We ran a mean-field microkinetic model on rev-vdW-DF2 (worse than guessing on published processes) on thermal ALD of TiSi2 on the Si-terminated (021) surface of C49-phase TiSi2 (axes a < c < b), Ti(CH3CH(CH3)O)4 then SiH3CH3 (doses: 10 Pa for 2 s then 100 Pa for 10 s, with 5 s purges) (remark: this model missed its lab check; growth from the precursor alone may be false; the model has no sink for the precursor's carbon, so any that stays limits growth; no growth of TiSi2, with solid C favoured; that may be false, as this functional puts deposition too far uphill) and found that its net Si gain per ALD cycle at a substrate temperature of 100 °C is 0.00 atoms/nm², its net Ti gain per ALD cycle at a substrate temperature of 100 °C is 0.00 atoms/nm², its net Si gain per ALD cycle at a substrate temperature of 200 °C is 0.00 atoms/nm², its net Ti gain per ALD cycle at a substrate temperature of 200 °C is 0.00 atoms/nm², its net Si gain per ALD cycle at a substrate temperature of 300 °C is 0.00 atoms/nm² and its net Ti gain per ALD cycle at a substrate temperature of 300 °C is 0.00 atoms/nm².